Calculated properties

Task: estimate the r²SCAN+rVV10 result for a substrate-free ZrO₂ film 6 cation layers thick, cut parallel to the (100) plane of the monoclinic P21/c crystal (adsorbate-free (2 × 1) surface unit cell) (remark: not checked against measurements).
Answer: mean bond length in cation layer 1 (counted from the surface, mean of both faces) 2.086 Å, mean bond length in cation layer 2 (counted from the surface, mean of both faces) 2.139 Å and mean bond length in cation layer 3 (counted from the surface, mean of both faces) 2.144 Å

Task: estimate the r²SCAN+rVV10 result for a free-standing Hf₀.₅Zr₀.₅O₂ slab (parent phase: tetragonal P42/nmc, orientation: (112), cation layers: 8) (cations ordered in alternating Hf and Zr planes, 3 HF added to each face of the 37 Å² surface cell, Miller indices for a 3.6 × 3.6 × 5.2 Å cell) (remark: not checked against measurements; it may have no barrier to the lower form; only metastable).
Answer: mean bond length in cation layer 1 (counted from the surface, mean of both faces) 2.096 Å, mean bond length in cation layer 2 (counted from the surface, mean of both faces) 2.108 Å, mean bond length in cation layer 3 (counted from the surface, mean of both faces) 2.142 Å and mean bond length in cation layer 4 (counted from the surface, mean of both faces) 2.136 Å

Task: estimate the r²SCAN+rVV10 result for a substrate-free HfO₂ film 6 cation layers thick, cut parallel to the (010) plane of the monoclinic P21/c crystal (with 2 adsorbed HF per face in a 26 Å² surface unit cell) (remark: not checked against measurements).
Answer: mean bond length in cation layer 1 (counted from the surface, mean of both faces) 2.101 Å, mean bond length in cation layer 2 (counted from the surface, mean of both faces) 2.126 Å and mean bond length in cation layer 3 (counted from the surface, mean of both faces) 2.124 Å